DFT results

At the optB86b-vdW level, L12 Fe3Pt shows an electronic density of states near the Fermi level (within about 0.4 eV) of 1.282 states/eV per atom, a near-EF spin polarization of -27.18 % and a maximum site-projected spin moment of 2.572 μ_B. As measured, it has an ordered moment of 2.7 μB (Cu3Au type, for Fe, 4.2 K, atomically ordered).
At the DFT (PBE) level, a neutral I vacancy in Sn6As3I2Cl [C2/m] (36-atom cell) shows an electronic density of states near the Fermi level (within about 0.4 eV) of 0.186 states/eV per atom.
According to DFT (PBEsol), a neutral hydrogen interstitial defect in LaMg4Si3 [P4/mmm, no. 123] (32 atoms/cell) has an electronic density of states near the Fermi level (within about 0.4 eV) of 0.261 states/eV per atom.
At the DFT (PBE) level, MnRe3Ni8In4 [Pm-3m, no. 221] shows an electronic density of states near the Fermi level (within about 0.4 eV) of 1.010 states/eV per atom, a near-EF spin polarization of -0.01 % and a maximum site-projected spin moment of 3.782 μ_B.